DFT results

a-InGaZnO4 obtained at a quenching rate of 270 K ps⁻¹, O atom (neighbours Ga at 1.84 Å (which has 5 O), Zn at 1.92 Å (4 O), In at 2.10 Å (5 O)), melt-quench model no. 3, without defects, 1 eV smearing, energy calibration from the experimental ZnO peak position | LAK with a full core hole on r2SCAN geometries (remark: such values missed their lab check; a learned potential made the glass) | O K-edge XANES onset energy at σ = 0.25 Mb 531.45 eV | E_centroid (O K-edge XAS, 528–548 eV) 538.60 eV | 1st peak energy in O K-XANES (of 3 peaks) 535.5 eV | position of the 2nd of 3 oxygen K-edge absorption peaks 540.2 eV | O K-edge absorption peak energy (3rd of 3 peaks) 545.3 eV